We ran DFT (PBEsol) on KNa₂Au₃SbP [R3m] and found that its enthalpy of formation is -0.39 eV/atom.